Calculated properties

transition-state theory on rev-vdW-DF2//r²SCAN+rVV10 predicts that the reaction O-H* + Ru(EtCp)(dmpd) → O-Ru(EtCp)* + Hdmpd (Ru(EtCp)(dmpd) = (2,4-dimethylpentadienyl)(ethylcyclopentadienyl)ruthenium) at a full inhibitor layer of acetic acid (bound by AcOH + OH* → C2H3O2* + H2O; 0.7 per nm²) on methylated amorphous SiO2 (a model of SiOCH), with 2.8 Si-CH3 and 1.4 OH per nm² (1.45 nm² cell, gas at 10 Pa) (remark: not checked against measurements; one patch of a glass that a learned potential made; the slab may have a lower form; the top may be a constrained point on the way into the layer; with estimated vibrations) has a log10 of the net rate per site in s⁻¹, ignoring competing reactions (150 °C) of -16.2, a log10 of the net rate per site in s⁻¹, ignoring competing reactions (250 °C) of -12.2 and a log10 of the net rate per site in s⁻¹, ignoring competing reactions (350 °C) of -10.0.